AgAuIn5Ni5 (Cm, monoclinic) was studied in PBEsol, where its unit-cell edge length a equals 8.946 Å, its b-axis length equals 5.329 Å, its unit-cell edge length c equals 8.714 Å, its theoretical density equals 9.372 g/cm3, its avg. NN distance rNN equals 2.583 Å and its β (conventional cell) equals 90.25 °.